Computed values

| Crystal | Space group | Case | Functional | Electronic density of states near the Fermi level (within about 0.4 eV) [states/eV per atom] |
|---|---|---|---|---|
| La₄Te₇ | Cmm2 | Br at the Te position (Br_{Te}) (5-fold site), site fraction 1/21 | rev-vdW-DF2 | 0.170 |